DFT results

When the O 1s core level of Gd2MoO6 in C2/c (reference: IrO2, in space group 136) is calculated with r2SCAN meta-GGA, the core-level binding energy referenced to the VBM is 528.42 eV, the XPS chemical shift is -1.58 eV, the initial-state CLS is -2.80 eV and the core-level shift due to final-state effects is 1.23 eV.

When CB electrons in BaP₁₀ in Cmc2₁ is calculated with HSE06 with spin–orbit coupling, the thermoelectric power (TEP) at 900 K with doping of 1e+18 per cubic centimetre is -751 μV/K, the thermoelectric power (TEP) at 900 K with doping of 1e+19 per cubic centimetre is -553 μV/K, the thermoelectric power (TEP) at 900 K with doping of 1e+20 per cubic centimetre is -355 μV/K and the thermoelectric power (TEP) at 900 K with doping of 1e+21 per cubic centimetre is -159 μV/K.

We ran r2SCAN+rVV10 and r2SCAN on CaMgPSbSr in Cmc2₁ (remark: signs depend on the cell's orientation) and found that its d15 is -0.7 pC/N, its d24 is 16.7 pC/N, its d31 is -4.8 pC/N, its d32 is 13.2 pC/N and its d33 is -5.0 pC/N.

When FeInO₆Zn₃ in R3m is calculated with r2SCAN+U and HSE06, the vibrational frequency with the highest IR intensity is 349 1/cm, the band strength A of the most intense IR absorption is 1602 km/mol, the total integrated IR intensity is 6683 km/mol and the ω_LO,max is 659 1/cm.